Calculated properties

According to MS-PBEl, the neutral Sr self-interstitial in Sr-Ru-Ir-Ga compound SrRu2IrGa4 in R-3m (32-atom supercell) has a density of states within about 0.4 eV of the Fermi level of 0.511 states/eV per atom.